First-principles data

ωB97X-D3(BJ) predicts that the prereaction complex for the addition RuOF4(g) + N2H4(g) → Ru(NH2NH)(OH)F4(g) (multiplicity = 1) has a H-N distance (bond that the reaction breaks) of 1.02 Å, a H-N Mayer bond order (bond that the reaction breaks) of 0.94, a Ru-N distance (bond that the reaction forms) of 2.12 Å, a Ru-N Mayer bond order (bond that the reaction forms) of 0.69, a H-O distance (bond that the reaction forms) of 2.46 Å and a H-O Mayer bond order (bond that the reaction forms) of 0.00.
ωB97X-D3(BJ) gives the product complex of the gas-phase protolysis Ti(N(CH3)2)2Cl2 + CH3OH → Ti(N(CH3)2)(CH3O)Cl2 + HN(CH3)2 (multiplicity = 1) a H-N distance (bond that the reaction forms) of 1.02 Å and a H-N Mayer bond order (bond that the reaction forms) of 0.94.
ωB97X-D3(BJ) predicts that the gas-phase reaction MoCp2 + Si(NH2)(OSiH3)3 → MoH(NHSi(OSiH3)3)Cp2 (second reactant: a molecular model of an amino group on oxide; surface modeled: silicon oxynitride) has a H-N distance (broken bond, in the product) of 2.41 Å, a H-N Mayer bond order (broken bond, in the product) of 0.00, a Mo-H distance (new bond in the product) of 1.66 Å, a Mo-H Mayer bond order (new bond in the product) of 0.81, a Mo-N distance (new bond in the product) of 2.10 Å and a Mo-N Mayer bond order (new bond in the product) of 0.75.
ωB97X-D3(BJ) predicts that the exit-channel complex of the gas-phase protolysis V(N(CH3)2)4 + N2H4 ⟶ V(N(CH3)2)3(NH2NH) + HN(CH3)2 (2S+1 = 2) has a H-N distance (bond that the reaction forms) of 1.02 Å and a H-N Mayer bond order (bond that the reaction forms) of 0.95.
ωB97X-D3(BJ) gives the transition state of the gas-phase protolysis Sc(N(CH3)2)3 + N2H4 → Sc(N(CH3)2)2(NH2NH) + HN(CH3)2 (singlet pathway) a H-N distance (forming bond) of 1.38 Å and a H-N Mayer bond order (forming bond) of 0.38.
ωB97X-D3(BJ) gives the reactant complex of the gas-phase protolysis Hf(N(CH3)2)4 + CH3OH → Hf(N(CH3)2)3(CH3O) + HN(CH3)2 (multiplicity = 1) a H-N distance (bond that the reaction forms) of 2.57 Å and a H-N Mayer bond order (bond that the reaction forms) of 0.00.
ωB97X-D3(BJ) gives the product complex of the gas-phase protolysis Co(Me-amd)2 + HCOOH → Co(Me-amd)(HCOO) + HMe-amd (quartet; HMe-amd: N,N'-dimethylacetamidine, Me-amd: N,N'-dimethylacetamidinate) a H-N distance (bond that the reaction forms) of 1.02 Å and a H-N Mayer bond order (bond that the reaction forms) of 0.94.
ωB97X-D3(BJ) predicts that the product complex of the gas-phase protolysis Zr(N(CH3)2)4 + CH3OH → Zr(N(CH3)2)3(CH3O) + HN(CH3)2 (singlet) has a H-N distance (bond that the reaction forms) of 1.02 Å and a H-N Mayer bond order (bond that the reaction forms) of 0.94.
ωB97X-D3(BJ) gives the transition state of the gas-phase silylation Ru(Me-amd)2(CO)2 + SiH2Cl2 → Ru(Me-amd)(SiHCl2)(CO)2 + HMe-amd (singlet path; HMe-amd: N,N'-dimethylacetamidine, Me-amd: N,N'-dimethylacetamidinate) a H-N distance (forming bond) of 1.85 Å and a H-N Mayer bond order (forming bond) of 0.03.
ωB97X-D3(BJ) predicts that the addition reaction CrO2Cl2 + N2H4 → CrO(NH2NH)(OH)Cl2 in the gas phase (remark: spin-contaminated; hybrids probably favor this open-shell state too much) has a H-N distance (broken bond, in the product) of 3.41 Å, a H-N Mayer bond order (broken bond, in the product) of 0.00, a Cr-N distance (new bond in the product) of 2.03 Å, a Cr-N Mayer bond order (new bond in the product) of 0.59, a H-O distance (new bond in the product) of 0.97 Å and a H-O Mayer bond order (new bond in the product) of 0.94.
ωB97X-D3(BJ) gives the transition-state structure of the silylation Sn(N(CH3)2)4 + SiH4 = Sn(N(CH3)2)3(SiH3) + HN(CH3)2 in the gas phase (singlet pathway) a H-N distance (forming bond) of 1.16 Å and a H-N Mayer bond order (forming bond) of 0.52.